Simulation summary

gas-phase reaction MoCl5 + Si(OH)(OSiH3)3 → Mo(OH)Cl4 + SiCl(OSiH3)3, second reactant: a molecular model of a lone silanol; surface modeled: silica by PBE0-D3(BJ)//ωB97X-D3(BJ) (remark: not checked against measurements) → activation enthalpy at 298 K (from separated reactants, doublet path) 34.2 kJ/mol
wurtzite AlN in P6₃mc, native N interstitial, charge +2, spin 1/2, about C1 symmetry, nucleus: Al with 4 N at 1.83 to 1.95 Å, 2.75 Å from the atom with the most spin by DD-PBE0 on HSE06 geometries (remark: the isotropic part lacks core polarization) → isotropic ²⁷Al hyperfine coupling a 48.9 MHz, axial ²⁷Al hyperfine coupling b (A∥ = a + 2b) 8.50 MHz
dissociative electron attachment to gas-phase CrOCl yielding Cl⁻ and CrO by r2SCAN-D4//ωB97X-D3(BJ) (remark: not checked against measurements) → thermochemical threshold energy at 0 K 0.83 eV
Si₀.₅Ge₀.₅(100)-(2×1) slab with every dimer atom bonded to a single H, etch step (*Ge)(*GeH)(*Si)SiF + HF(g) + H2O(g) → (*Ge)(*Si)SiF2 + *GeH2 + H2O(g) (HF breaking the Si-Ge dimer bond, with H2O as the proton's relay), at a site where one Si atom starts bonded to F at 1.61, Si at 2.36, Ge at 2.39, Ge at 2.45 Å, 1.22 nm² cell by rev-vdW-DF2//r2SCAN+rVV10 (remark: not checked against measurements; one random arrangement of the alloy) → co-adsorption energy of both molecules before reaction (negative if bound) -0.79 eV, reaction energy (from the separated reactants to the separated products) -1.35 eV, reaction energy (from the separated reactants to the adsorbed products, before desorption) -1.53 eV, desorption energy of the gaseous product 0.18 eV
the reaction cyclo[C(CHCH)CCHCHCH]* + O* → cyclo[C(CCH)CCHCHCH]* + OH* on Ir(211) by harmonic transition-state theory on RPBE//rev-vdW-DF2 → log10 of the forward rate constant in s⁻¹ (200 °C, per site at unit coverages) -3.4, log10 of the forward rate constant in s⁻¹ (300 °C, per site at unit coverages) -0.4, log10 of the forward rate constant in s⁻¹ (400 °C, per site at unit coverages) 1.7, log10 of the backward rate constant in s⁻¹ (300 °C, per site at unit coverages) -0.9
clean C54-TiSi₂(001), O atom (bonded to Ru, and to Ti of the surface; one of 2 alike) of intact adsorbed RuO4, coverage 0.64 per nm² by r2SCAN on r2SCAN+rVV10 geometries (remark: the thin slab distorts; the surface is metastable, as it has a lower form; partly dissociated, with a bond stretched by over 18%; at best metastable, as a reacted form is lower; a bond of the surface opens) → Bader charge of O (ground state) -0.97 e, Bader charge of O (with the core hole, counting its charge) -0.68 e, adsorbate's gain of Bader electrons with the core hole (which overstates the charge transfer) 0.79, range of the initial-state O 1s shifts over the like atoms (highest less lowest) 0.18 eV
surface reaction SiCl* + H* → HCl* + Si* on the Co/Si-terminated CoSi(100) surface by optB88-vdW//rev-vdW-DF2 (remark: the same calculation in rev-vdW-DF2 missed its lab check) → activation barrier from the separately adsorbed reactants 1.07 eV
an extra K atom in hydrogenated amorphous silicon, with 10% H, charge +1, mean over cells by r2SCAN (remark: a learned potential made the glass) → net spin moment (at the start of migration) 0 μB, distance from K to its nearest atom (at the start of migration) 2.45 Å, strain energy of the glass (at the start of migration) -0.22 eV
O dangling bond (back-bonded to two Hf atoms) with added H near the amorphous HfO₂/monolayer WSe₂ interface, 1.6 Å into the amorphous HfO2 from interface 1 by r2SCAN+rVV10 (remark: one site in one model; a lower structure may be missing; not checked against measurements) → binding energy (positive if bound) relative to a free H atom (Fermi level at the VBM of monolayer WSe2) 3.96 eV, binding energy (positive if bound) relative to a free H atom (Fermi level at mid-gap of monolayer WSe2) 3.26 eV, binding energy (positive if bound) relative to a free H atom (Fermi level at the CBM of monolayer WSe2) 2.55 eV
Si(nPr)Cl3 adsorbed on amorphous SiO2 with 4.1 OH per nm², coverage 0.69 per nm², intact by rev-vdW-DF2//r2SCAN+rVV10 (remark: the same calculation in r2SCAN+rVV10 missed its lab check; one small patch, and a learned potential made the glass; the surface is metastable, as it has a lower form) → adsorption energy (negative if bound) -0.79 eV
Ru substituting for Al at the (101)[010] symmetric tilt grain boundary in θ-CuAl2, 1.08 solute atoms per nm² by LAK + Landauer transport (remark: the same calculation in r2SCAN missed its lab check on pure metals' clean boundaries; a lower structure of the clean boundary exists; may not be converged) → specific resistance added to the clean boundary's 0.122 fΩ m², specific resistance 0.798 fΩ m², mean electron reflection probability 43.3 %, Landauer conductance per area 0.5426 ×10¹⁵ S/m²
bare W(110), reaction [C4H10O3P]H* + Hf(MeCp)2Me(OMe) → [C4H10O3P]Hf(MeCp)2(OMe)* + CH4 (Hf(MeCp)2Me(OMe) = methoxo(methyl)bis(methylcyclopentadienyl)hafnium) at a full inhibitor layer of butylphosphonic acid (bound by BuPO3H2 → PC4H10O3* + ½ H2; 5.4 per nm²), less one molecule per cell,, 1.48 nm² cell by optB88-vdW//r2SCAN+rVV10 (remark: not checked against measurements; the reference layer relaxed to a lower form) → transition-state energy (relative to the separated reactants) 0.73 eV, activation barrier (from the adsorbed state) 1.60 eV
(O₂)_i in a-InZnO (In:Zn = 1:3), at a site beside a void where it rests at charge 0 as a triplet O2 molecule, with O bonded to Zn at 2.36 Å, and O bonded to Zn at 2.31 Å by r2SCAN (remark: a learned potential made the glass; not checked against measurements, and a related check on crystals missed; one site in one model; includes a lasting rearrangement of the glass) → transition level below conduction band (0/-2) 0.47 eV, transition level below conduction band (0/-1) 0.61 eV
free-standing (1̄11) slab of monoclinic (P21/c) ZrO₂ with 5 cation layers, with 2 H2O taken up on each face per 44 Å² cell by r2SCAN+rVV10 (remark: not checked against measurements; sensitive to the arrangement of H) → magnitude of the difference between its faces' vacuum levels 0.00 eV, change in ionisation energy from the bare film (from the bulk band edge, mean of both faces) -0.54 eV
Sc in place of Ti at the 180° domain wall on (100) in tetragonal PbTiO3, with a and b clamped to SrTiO3, charge -1, defect at (0.5, 0.5, 0.5) of the non-polar parent's cell, one defect per 65 Å² of wall, wall moving held flat by PBEsol on r2SCAN+rVV10 geometries (remark: not checked against measurements) → barrier for the same area of wall without the defect 0.317 eV
bare bixbyite In2O3(111), reaction In(CF3COO)3* + 3 H* (on O) → In vacancy holding 3 H + In(CF3COO)3(g) at a top In atom (originally bonded to 5 O), 1.78 nm² cell by HSE06-D3(BJ)//r2SCAN+rVV10 (remark: not checked against measurements; a state may be metastable) → desorption energy of the etch product 4.58 eV
the gas-phase dissociative ionization e⁻ + AcOnBu → CH3CH2CH2CH2O + CH3CO⁺ + 2 e⁻, parent molecule: butyl acetate by ωB97M-V//ωB97X-D3(BJ) → thermochemical threshold energy at 0 K 11.10 eV
formation of Ti(NH₂)₄ and Ti(OH)(NH₂)₃ from H₂O and Ti(NH₂)₃(NHTi(NH₂)₃) in an aqueous medium, undissociated molecules at 1 mol/L in pure water, no explicit solvent by DLPNO-CCSD(T)/CBS//B3LYP-D4 plus ωB97M-V/SMD solvation (remark: checked against only a few measurements) → Gibbs energy of reaction at 25 °C -78.3 kJ/mol
Ne + I system (two neutral atoms in free space), lowest electronic state found, head-on collision, by centre-of-mass energy by scalar-relativistic MP2 (remark: not checked against measurements) → distance of closest approach (at 1000 eV) 0.505 Å, distance of closest approach (at 3000 eV) 0.3357 Å
reaction GaH(NH₃)(g) → GaH(g) + NH₃(g) by PBE0-D3(BJ)//ωB97X-D3(BJ) (remark: not checked against measurements) → bond dissociation energy at 0 K 0.43 eV
gaseous BH(NEtMe), name: (ethylmethylamido)hydridoboron by B2GP-PLYP-D3(BJ)//ωB97X-D3(BJ) (remark: not checked against measurements) → vertical ionization energy 7.41 eV, adiabatic ionization energy 6.15 eV
regular In–O bond near the a-SiO₂/a-InGaZnO₄ interface (model 2), 0.4 Å into the amorphous SiO2 from interface 1, total charge 0, reaction: In-O + NH3 → In-NH2 + H-O by r2SCAN+rVV10 (remark: one path at one site in one model; the bonds that change differ from those named; may include a change elsewhere in the stack; not checked against measurements) → forward barrier 3.10 eV, reverse barrier 0.40 eV, reaction energy (final less initial state) 2.70 eV
pristine monoclinic HfO₂(001), surface Hf atom (bonded to 4 O, and to F of the adsorbate; 0.8 Å below the adsorbate-free surface's top heavy atom) beside reacted HF (split into F (on Hf) and H (on O)), coverage 0.95 per nm² by r2SCAN ΔSCF on r2SCAN+rVV10 geometries (remark: its lab check passed, but had no case like this; the surface is metastable, as it has a lower form; its calibration, in a metal, may not carry over; other products may be lower; less sure for a transition metal in a compound) → core-level Hf 4f7/2 binding energy (from the vacuum level of the adsorbate-free surface, calibrated to one measured line) 22.11 eV
intrinsic stacking fault lying in the (111) plane of random substitutional fcc Al₀.₆₆₇Zn₀.₃₃₃, without segregation by r2SCAN (remark: this method missed its lab check) → fault energy 185 mJ/m²
CCHCCHCH(C)O(ads) → CCHCCCH(C)O(ads) + H(ads) on the Ru(101̄5) surface by harmonic transition-state theory on r2SCAN+rVV10//rev-vdW-DF2 (remark: the same calculation in rev-vdW-DF2 missed its lab check on barriers) → log10 of the forward rate constant in s⁻¹ (200 °C) 6.1, log10 of the forward rate constant in s⁻¹ (300 °C) 7.5, log10 of the forward rate constant in s⁻¹ (400 °C) 8.5, log10 of the backward rate constant in s⁻¹ (300 °C, per site at unit coverages) 5.2
cubic GaAs, H interstitial, charge 0, spin 1/2, about C3v symmetry, nucleus: As with 4 Ga at 2.44 to 2.45 Å, 8.54 Å from the atom with the most spin, mean of 3 alike by HSE06 (remark: this charge is never the stable one; the isotropic part lacks core polarization; in a test radical the isotropic part was over 25% off the all-electron value) → principal ⁷⁵As hyperfine value (smallest in size) 41.0 MHz, principal ⁷⁵As hyperfine value (middle in size) 41.8 MHz, principal ⁷⁵As hyperfine value (largest in size) 49.9 MHz
an extra Ga atom in hydrogenated amorphous silicon carbide (SiC:H) with 42% H, charge +1, Fermi level at mid-gap, mean over cells' lowest sites by r2SCAN (remark: not checked against measurements; the glass is a bond-switching model) → solution energy (against bulk Ga) 2.20 eV, solution energy (against a free Ga atom) -0.64 eV
Cu (111), bare, reaction WCl5 → WCl4* + Cl*, 0.88 nm² cell, gas at 10 Pa by transition-state theory on rev-vdW-DF2//r2SCAN+rVV10 (remark: this method missed its lab check on sticking probabilities; the product can fall back, so it assumes a further step that takes 1 s) → log10 of the net rate per site in s⁻¹, ignoring competing reactions (150 °C) 2.9, log10 of the net rate per site in s⁻¹, ignoring competing reactions (250 °C) 2.4, log10 of the net rate per site in s⁻¹, ignoring competing reactions (350 °C) 2.0, log10 of the net rate per site in s⁻¹, ignoring competing reactions (450 °C) 0.8
wet-etch step in which aqueous HF₂⁻ breaks the Si-Ge bond of the SiGe cluster model Si(SiH₃)₂(OH)-GeH₃, 3 further explicit waters, etchant at 1 mol/L, associative path by LC-ωPBE-D3(BJ)/SMD//B3LYP-D4 (remark: this method missed its lab check; the change with temperature is unreliable; rough, as its top isn't a saddle; ωB97M-V's barriers for Ge and SiGe are far above those from measured etch rates) → log10 of the Eyring rate per bond in s⁻¹ (80 °C, 1 mol/L of etchant) -1.4
α-Co, substitutional Mo impurity by PBEsol (remark: the same calculation in RPBE missed its lab check) → relaxation volume 3.0 Å³, slope of the formation energy with tensile biaxial strain in the (001) plane -86 meV/%, slope of the formation energy with tensile strain under uniaxial stress along [100] -25 meV/%
gas-phase dissociation c-C4F7⁻ → C4F6 (SMILES FC1(F)[C]C(F)(F)C1(F)F) + F⁻, parent molecule: heptafluorocyclobutyl radical by ωB97M-V//ωB97X-D3(BJ) (remark: not checked against measurements) → dissociation energy at 0 K 5.09 eV
diamond cubic Si in Fd-3m, Sb on Si's site next to a vacancy of Si, charge 0, spin 1/2, about Cs symmetry, nucleus: Si with 3 Si at 2.36 to 2.50 Å, 3.67 Å from the atom with the most spin, mean of 2 alike by PBEsol on HSE06 geometries (remark: the ground state is unsure; the isotropic part lacks core polarization) → isotropic ²⁹Si hyperfine coupling a -17.6 MHz, axial ²⁹Si hyperfine coupling b (A∥ = a + 2b) -1.45 MHz